Computed values

intermetallic Ca8Zn2In (Imm2, no. 44) / r2SCAN / d ln μ/d ln V of the magnetic moment μ: 1.06 / bulk modulus (K): 24.4 GPa
YbCsP2O7 (P2_1/c, no. 14) / r2SCAN / d ln μ/d ln V of the magnetic moment μ: 0.01 / bulk modulus (K): 43.2 GPa
intermetallic Ti2V2Co (I4/mmm, no. 139) / r2SCAN / d ln μ/d ln V of the magnetic moment μ: 2.66 / bulk modulus (K): 158 GPa
ZrZnAl (Imma) / r2SCAN / d ln μ/d ln V of the magnetic moment μ: 1.86 / bulk modulus (K): 117 GPa
Ti5Ge2Si2 (Cmce, no. 64) / r2SCAN / d ln μ/d ln V of the magnetic moment μ: 5.19 / bulk modulus (K): 137 GPa
Fe2Sc2Si2C (C2/m, no. 12) / r2SCAN / d ln μ/d ln V of the magnetic moment μ: 12.3 / bulk modulus (K): 150 GPa
BaMo2P3O12 (R-3c, no. 167) / r²SCAN+U / d ln μ/d ln V of the magnetic moment μ: 0.24 / bulk modulus (K): 123 GPa
intermetallic Zr2CoRh (P2_1/m, no. 11) / r2SCAN / d ln μ/d ln V of the magnetic moment μ: 6.47 / bulk modulus (K): 143 GPa
intermetallic Y13Co2 (P-1, no. 2) / r2SCAN / d ln μ/d ln V of the magnetic moment μ: 0.53 / bulk modulus (K): 38.8 GPa
La5PtZn4 (P4/mmm) / r2SCAN / d ln μ/d ln V of the magnetic moment μ: 3.63 / bulk modulus (K): 55.6 GPa
C36 Laves phase Zn2Hf / r2SCAN / d ln μ/d ln V of the magnetic moment μ: 0.22 / bulk modulus (K): 122 GPa
strontium yttrium tungsten oxide Sr2YWO6 (P2_1/c, no. 14) / r²SCAN+U / d ln μ/d ln V of the magnetic moment μ: 0.69 / bulk modulus (K): 144 GPa